Computed values

transition-state theory on r²SCAN+rVV10 run on dried amorphous SiO2, with strained, exposed Si and 1.4 free OH per nm², tricarbonyl(trimethylenemethane)ruthenium adsorbed, 1.45 nm² cell, gas at 10 Pa (remark: not checked against measurements; one patch of a glass that a learned potential made; the slab has a lower form) finished: log10 of the equilibrium fractional coverage of the molecular (non-dissociated) precursor state at 250 °C, ignoring its reactions = -7.7
transition-state theory on rev-vdW-DF2//r²SCAN+rVV10 run on W (110), bare, tetrakis(tert-butoxo)hafnium adsorbed on a full inhibitor layer of acetylacetone (enol) (bound by Hacac → C5H7O2* + ½ H2; 2.7 per nm²), surface cell area 1.48 nm², p = 10 Pa (remark: not checked against measurements; with estimated vibrations) finished: log10 of the equilibrium fractional coverage of the molecular (non-dissociated) precursor state at 250 °C, ignoring its reactions = -11.0
transition-state theory on HSE06-D3(BJ)//r²SCAN+rVV10 run on amorphous Si3N4 with 4.3 NH2 and 4.3 NH per nm², RuO4 adsorbed on a full inhibitor layer of butanoic acid (bound by nPrCOOH + NH2* → C4H7O2* + NH3; 4.3 per nm²), 1.16 nm² cell, gas at 10 Pa (remark: not checked against measurements; one patch of a glass that a learned potential made; the slab has a lower form; with estimated vibrations) finished: log10 of the equilibrium fractional coverage of the molecular (non-dissociated) precursor state at 250 °C, ignoring its reactions = -7.0
transition-state theory on rev-vdW-DF2//r²SCAN+rVV10 run on Ru (0001), bare, methanethiol adsorbed, surface cell area 1.01 nm², p = 10 Pa (remark: this method missed its lab check on desorption) finished: log10 of the equilibrium fractional coverage of the molecular (non-dissociated) precursor state at 250 °C, ignoring its reactions = 0.0